First-principles data

Sc6CuAuAl4 (space group I4/mmm)
functional: HSE12s
density of states within about 0.4 eV of the Fermi level: 0.443 states/eV per atom
shear modulus (Hill average): 49.75 GPa
Young's modulus (Hill average): 125.3 GPa
Poisson's ratio (Hill average): 0.259
longitudinal speed of sound in a polycrystal: 5.756 km/s
transverse speed of sound in a polycrystal: 3.283 km/s

Ti3Ni2Au3 (space group P-62m)
functional: r2SCAN+rVV10
remark: doubtful: the average over energy may be far from the value at the Fermi level itself, and can even change the other way
density of states within about 0.4 eV of the Fermi level: 0.781 states/eV per atom

MoNbAs3 (space group C2/m), neutral Mo_Nb center, 30 atoms per supercell
functional: BEEF-vdW
density of states within about 0.4 eV of the Fermi level: 0.488 states/eV per atom

Pt4Pd3Al (space group C2/m), Tl substituting for Al, 1 in 4
functional: r2SCAN
density of states within about 0.4 eV of the Fermi level: 0.958 states/eV per atom

VZn2Ga (space group P4/mmm), neutral Zn_Ga center, 32 atoms per supercell
functional: HSE06
density of states within about 0.4 eV of the Fermi level: 0.251 states/eV per atom

CoPtNi3Al3 (space group P4mm)
functional: r2SCAN
density of states within about 0.4 eV of the Fermi level: 0.658 states/eV per atom

Ru2Ni3PtAl6 (space group P4/mmm), Fe substituting for Ru, 1 in 8
functional: r2SCAN+SOC
density of states within about 0.4 eV of the Fermi level: 0.381 states/eV per atom

LaPt4Ni (space group P-31m), neutral V_La center (next to 6 Ni and 12 Pt), 36 atoms per supercell
functional: r2SCAN
density of states within about 0.4 eV of the Fermi level: 0.767 states/eV per atom

Cu2Fe2Co2SnGe3 (space group Pmm2)
functional: r2SCAN
density of states within about 0.4 eV of the Fermi level: 0.569 states/eV per atom
spin polarisation near the Fermi level: -24.85 %
largest spin moment on one atom: 2.467 μB

TaSnS2Se2 (space group P-1)
functional: r2SCAN+SOC
density of states within about 0.4 eV of the Fermi level: 0.315 states/eV per atom

Li2IrCl6 (space group R-3), S substituting for Cl, 16.7% S
functional: MS1
density of states within about 0.4 eV of the Fermi level: 0.057 states/eV per atom
spin polarisation near the Fermi level: -43.07 %
net spin moment of the cell: 2 μB
largest spin moment on one atom: 0.695 μB

Ba2MgPd4Sb3 (space group P-4m2), neutral Pd_Sb center (4-fold site), 30 atoms per supercell
functional: r2SCAN
density of states within about 0.4 eV of the Fermi level: 0.501 states/eV per atom

Co2AuSi4 (space group R-3m), Cd_Au center, 1/4 substitution
functional: HSE06
density of states within about 0.4 eV of the Fermi level: 0.279 states/eV per atom

Pt9Pd2Au (space group P4/mmm), neutral V_Pt center (site 2 of 4), 24 atoms per supercell
functional: r2SCAN
density of states within about 0.4 eV of the Fermi level: 1.300 states/eV per atom

ZrMn6GaSn5 (space group P-6m2)
functional: r2SCAN
density of states within about 0.4 eV of the Fermi level: 0.649 states/eV per atom
spin polarisation near the Fermi level: -39.95 %
largest spin moment on one atom: 3.709 μB

SrAg3Ga4 (space group P4/mmm)
functional: mBEEF
density of states within about 0.4 eV of the Fermi level: 0.383 states/eV per atom

trisilver tetroxide (space group P2_1/c)
functional: r2SCAN
density of states within about 0.4 eV of the Fermi level: 0.414 states/eV per atom

VFe5S8 (space group Pm)
functional: PBEsol
density of states within about 0.4 eV of the Fermi level: 0.729 states/eV per atom

V3Ir5 (space group Amm2), Pd_Ir center (site 2 of 3), 1/20 substitution
functional: HISS
remark: doubtful: the cells may be in different spin or electronic states, so their differences needn't come from the stated change
density of states within about 0.4 eV of the Fermi level: 0.422 states/eV per atom

TiCu2Al (space group Fm-3m), Re substituting for Cu, 12.5% Re
functional: r2SCAN
density of states within about 0.4 eV of the Fermi level: 0.448 states/eV per atom

Sc3Ti3FeSb2 (space group P-62m)
functional: TPSS
density of states within about 0.4 eV of the Fermi level: 1.031 states/eV per atom
spin polarisation near the Fermi level: 7.16 %
largest spin moment on one atom: 1.308 μB

Ni3CuO (space group Pm-3m), Cd_Cu center, 1/8 substitution
functional: r2SCAN+rVV10
density of states within about 0.4 eV of the Fermi level: 0.948 states/eV per atom

Y8Ge3SbTe4 (space group R-3m), neutral N interstitial, 32-atom cell
functional: LDA
density of states within about 0.4 eV of the Fermi level: 0.202 states/eV per atom

LaY3As4 (space group Cmmm), neutral As interstitial, 48-atom cell
functional: HSE12s
density of states within about 0.4 eV of the Fermi level: 0.100 states/eV per atom

Ge5Se6 (space group C2/m), neutral V_Ge center (site 3 of 3), 33 atoms per supercell
functional: r2SCAN
density of states within about 0.4 eV of the Fermi level: 0.409 states/eV per atom

Co3Cu3Ni2 (space group P2/m)
functional: HSE06
density of states within about 0.4 eV of the Fermi level: 0.299 states/eV per atom
spin polarisation near the Fermi level: -31.75 %
largest spin moment on one atom: 1.966 μB

Pd9In2Sb (space group P4/mmm)
functional: r2SCAN+SOC
density of states within about 0.4 eV of the Fermi level: 0.557 states/eV per atom

MgNiZn11 (space group P-1), Co_Zn center (next to 10 Zn), 1/22 substitution
functional: HSE06
density of states within about 0.4 eV of the Fermi level: 0.235 states/eV per atom

L11 PtCu (space group R-3m), Ga substituting for Cu, 1 in 16
functional: PBEsol
density of states within about 0.4 eV of the Fermi level: 0.509 states/eV per atom

Ta3Cu2 (space group I4/mmm), neutral V_Ta center (14-fold site), 25 atoms per supercell
functional: SG4
density of states within about 0.4 eV of the Fermi level: 0.611 states/eV per atom

NbPt3 (space group P21/m), Mn substituting for Pt (site 1 of 4), 4.17% Mn
functional: PBEsol
density of states within about 0.4 eV of the Fermi level: 0.539 states/eV per atom
spin polarisation near the Fermi level: -7.81 %
net spin moment of the cell: 3.217 μB
largest spin moment on one atom: 3.192 μB

NaPt3O4 (space group Pm-3n), Pd_Pt center, 1/12 substitution
functional: HSE06
density of states within about 0.4 eV of the Fermi level: 0.123 states/eV per atom